Computed values

Pd7In (Fm-3m, cubic), substitutional Hg on the In site, 1/4 substitution by HSE06 => substitution energy 1.51 eV
TiRhCu4 (F-43m, cubic), substitutional Hf on the Ti site, 1/4 substitution by HSE06 => substitution energy -0.78 eV
ordered W0.5Mo0.5Pd2 (P4/mmm, tetragonal), substitutional Ta on the W site, 1/9 substitution by MACE-MPA-0 (machine-learned potential) => substitution energy -0.92 eV
Cu3Au-type TiPt3, substitutional Sn on the Pt site, 1/24 substitution by MACE-MPA-0 (machine-learned potential) => substitution energy 1.53 eV
cubic tantalum carbide, substitutional Zn on the Ta site, 1/27 substitution by PBEsol => substitution energy 3.78 eV
V2Ru3Ir3 (P-6m2), Au substituting for Ir, 1 in 9 by HSE06 => substitution energy 1.36 eV
La2ScZn3Ga4 (C222, orthorhombic), substitutional Sn on the Zn site (4-fold site), 1/9 substitution by LDA (remark: doubtful: it includes the strain energy of another functional's geometry) => substitution energy -0.49 eV
Ga3Al3N5P (Cm, monoclinic), substitutional O on the N site (site 1 of 5), 1/15 substitution by MACE-MPA-0 (machine-learned potential) => substitution energy -1.56 eV
ordered In0.2Ga0.8As0.4Sb0.6 (I-4m2, tetragonal), substitutional Te on the Sb site (next to 4 Ga), 1/15 substitution by r2SCAN (remark: doubtful) => substitution energy -0.04 eV
NaZr2VF11 (C2/m, monoclinic), substitutional Cl on the F site (site 4 of 5), 1/22 substitution by r2SCAN => substitution energy 2.59 eV
chalcopyrite magnesium germanium phosphide, substitutional Bi on the Mg site, 1/10 substitution by SevenNet-l3i5 (machine-learned potential) => substitution energy 1.70 eV
V4InC2Sb (P-6m2, hexagonal), substitutional W on the vanadium site (site 2 of 2), 1/16 substitution by LDA (remark: doubtful: it includes the strain energy of another functional's geometry) => substitution energy 0.79 eV
paraguanajuatite (bismuth selenide), substitutional Sc on the Bi site, 1/14 substitution by rVV10 => substitution energy -3.01 eV
Pb7SnS8 (P4/mmm, tetragonal), substitutional P on the S site (site 3 of 4), 1/16 substitution by r2SCAN+rVV10 (remark: doubtful) => substitution energy 1.93 eV
Pt2NiCuAl6 (P3m1, trigonal), substitutional Ge on the Al site (next to 3 Cu and 3 Pt), 1/24 substitution by r2SCAN => substitution energy 1.51 eV
HfSnTe4 (Cmc21), Sb substituting for Te (site 4 of 4), 1 in 24 by LDA (remark: doubtful: it includes the strain energy of another functional's geometry) => substitution energy 0.63 eV
L12 VCo3, substitutional Zr on the vanadium site, 1/8 substitution by r2SCAN+SOC => substitution energy 0.44 eV
Sr2PtNSb (P4/mmm, tetragonal), substitutional Sn on the Sb site, 1/6 substitution by HSE06 => substitution energy 1.10 eV
Zr2V3Cr (R-3m, rhombohedral), substitutional Na on the Zr site, 1/8 substitution by vdW-DF2 (remark: doubtful: it includes the strain energy of another functional's geometry) => substitution energy 2.71 eV
Ti2AgCu3 (P3m1), Zn substituting for Ag, 1 in 9 by r2SCAN => substitution energy -0.62 eV
D0c Pt3Al, substitutional Cr on the Al site, 1/8 substitution by r2SCAN => substitution energy 2.10 eV
BaHgSnS4 (Ama2), Pb substituting for Ba, 1 in 4 by r2SCAN+SOC => substitution energy 4.49 eV
half-Heusler TiPtGe (F-43m), Be substituting for Pt, 1 in 8 by PET-OMat-S+D3(BJ) (machine-learned potential) => substitution energy 2.58 eV
ordered In0.25Ga0.75P0.75Sb0.25 (Pm, monoclinic), substitutional Pb on the In site, 1/4 substitution by LAK (remark: doubtful: it includes the strain energy of another functional's geometry) => substitution energy 1.83 eV